{"formula": "β-Si3N4(0001) with 6.0 NH2 and 6.0 NH per nm²", "case": "surface N atom (bonded to H and Si, and to Si of the adsorbate; donating an H bond to N; level with the adsorbate-free surface's top heavy atom) beside the adsorbed product of the step N-SiH2(NEt2)* + NH2 → N-SiH(NH2)(NEt2)* + H (earlier: SiH2(NEt2)2 binds at N-H and loses NEt2 as HNEt2), coverage 0.67 per nm²", "xc": "HSE06 ΔSCF on r²SCAN+rVV10 geometries", "remark": "its lab check passed, but had no case like this; the product may have lower forms", "N 1s BE (vs. E_vac of the adsorbate-free surface, one-point calibration to experiment) [eV]": 401.30, "N 1s chemical shift referenced to the substrate's own N 1s line [eV]": 0.86}
{"formula": "Si(100)-(2×1), with one OH and one H on each dimer, and every OH on the same side of the row", "case": "N atom (in C12H31MoN4; bonded to H, 2 C and Mo; donating an H bond to O) of reacted Mo(NtBu)2(NMe2)2 (turned into C12H31MoN4 (with H from the slab, on O)), coverage 0.42 per nm²", "xc": "PBEsol ΔSCF on r²SCAN+rVV10 geometries", "remark": "its lab check passed, but had no case like this; the surface is metastable, as it has a lower form; other products may be lower", "N 1s BE (vs. E_vac of the adsorbate-free surface, one-point calibration to experiment) [eV]": 404.45}
{"formula": "pristine GaAs (110) facet", "case": "N atom (bonded to 2 C and Si; one of 2 alike) of intact adsorbed SiH(NMe2)3, adsorbed at a surface density of 0.74 × 10¹⁴ per cm²", "xc": "r²SCAN ΔSCF on r²SCAN+rVV10 geometries", "remark": "its lab check passed, but had no case like this", "N 1s BE (vs. E_vac of the adsorbate-free surface, one-point calibration to experiment) [eV]": 403.99}
{"formula": "hydroxyl-terminated α-Al2O3(0001) at a bridging OH coverage of 15.3 nm⁻²", "case": "N atom (in a molecule with no bond to the surface; bonded to H, C and Si; donating an H bond to O) of intact adsorbed SiH2(NHtBu)2, adsorbed at a surface density of 0.73 × 10¹⁴ per cm²", "xc": "r²SCAN ΔSCF on r²SCAN+rVV10 geometries", "remark": "its lab check passed, but had no case like this", "N 1s BE (vs. E_vac of the adsorbate-free surface, one-point calibration to experiment) [eV]": 402.44}
{"formula": "hydroxylated monoclinic ZrO2(-111), with 4.5 bridging OH per nm²", "case": "N atom (in C2H6NZr; bonded to 2 C and Zr) of the adsorbed product of the step O-H* + (O)2Zr(NMe2)2* → (O)3Zr(NMe2)* + HNMe2 (earlier: Zr(NMe2)4 binds at O-H and loses NMe2 as HNMe2, then the grafted group loses NMe2 as HNMe2 to another O-H), coverage 0.75 per nm²", "xc": "r²SCAN ΔSCF on r²SCAN+rVV10 geometries", "remark": "its lab check passed, but had no case like this; the product may have lower forms", "N 1s BE (vs. E_vac of the adsorbate-free surface, one-point calibration to experiment) [eV]": 401.96}
{"formula": "amorphous SiO2 surface with F at an areal density of 4.1 atoms/nm²", "case": "N atom (bonded to 2 C and Hf, and to Si of the surface) of intact adsorbed HfCp(NMe2)3, adsorbed at a surface density of 0.69 × 10¹⁴ per cm²", "xc": "HSE06 ΔSCF on r²SCAN+rVV10 geometries", "remark": "its lab check passed, but had no case like this; one small patch, and a learned potential made the glass; the surface is metastable, as it has a lower form", "N 1s BE (vs. E_vac of the adsorbate-free surface, one-point calibration to experiment) [eV]": 405.08}
{"formula": "amorphous Ta2O5 between TiN(001) electrodes", "case": "mean line of the regular N atoms inside the electrode in a stack", "xc": "r²SCAN ΔSCF", "remark": "one small model of the interface", "N 1s XPS peak position in binding energy (E_F = 0, calibrated to one measured peak) [eV]": 397.16}
{"formula": "pristine MgO (100) facet", "case": "N atom (bonded to 2 C and Si, and to Mg of the surface; one of 2 alike) of intact adsorbed SiMe2(NMe2)2, adsorbed at a surface density of 0.71 × 10¹⁴ per cm²", "xc": "HSE06 ΔSCF on r²SCAN+rVV10 geometries", "remark": "its lab check passed, but had no case like this", "N 1s BE (vs. E_vac of the adsorbate-free surface, one-point calibration to experiment) [eV]": 404.03}
{"formula": "AlN(10-10) with one NH2 on each surface Al atom and one H on each surface N atom", "case": "N atom (in C9H17N2Zr; bonded to 2 C and Zr; accepting an H bond from N; one of 2 alike) of the adsorbed product of the step N-H* + ZrCp(NMe2)3 → N-Zr(C5H5)(NMe2)2* + HNMe2, adsorbed at a surface density of 1.08 × 10¹⁴ per cm²", "xc": "HSE06 ΔSCF on r²SCAN+rVV10 geometries", "remark": "its lab check passed, but had no case like this; the product may have lower forms", "N 1s BE (vs. E_vac of the adsorbate-free surface, one-point calibration to experiment) [eV]": 401.30, "N 1s chemical shift referenced to the substrate's own N 1s line [eV]": 0.36}
{"formula": "uncovered (0001) face of ruthenium", "case": "N atom (bonded to 3 C and Al) of intact adsorbed AlH3(NMe3), adsorbed at a surface density of 0.99 × 10¹⁴ per cm²", "xc": "PBEsol ΔSCF on r²SCAN+rVV10 geometries", "remark": "its lab check passed, but had no case like this; the hole is probably overscreened in this small cell", "N 1s core-level binding energy (CLBE, Fermi-level reference, aligned to one measured peak) [eV]": 402.22}
{"formula": "TiN(111), with a full layer of NH in the places of the next N", "case": "surface N atom (bonded to 3 Ti, and to Si of the adsorbate; 0.2 Å above the adsorbate-free surface's top heavy atom) beside the adsorbed product of the step N-H* + SiCl4 → N-SiCl3* + HCl, coverage 1.08 per nm²", "xc": "PBEsol ΔSCF on r²SCAN+rVV10 geometries", "remark": "its lab check passed, but had no case like this; an idealized termination; the product may have lower forms", "N 1s core-level binding energy (CLBE, Fermi-level reference, aligned to one measured peak) [eV]": 397.03, "N 1s chemical shift referenced to the substrate's own N 1s line [eV]": -0.40}
{"formula": "uncovered (111) face of copper", "case": "N atom (bonded to 2 C and Ge; N-C 1.47 to 1.48 Å, N-Ge 1.89 Å) of intact adsorbed Ge(NMe2)4, adsorbed at a surface density of 1.14 × 10¹⁴ per cm²", "xc": "r²SCAN ΔSCF on r²SCAN+rVV10 geometries", "remark": "its lab check passed, but had no case like this; the hole is probably overscreened in this small cell", "N 1s core-level binding energy (CLBE, Fermi-level reference, aligned to one measured peak) [eV]": 399.30}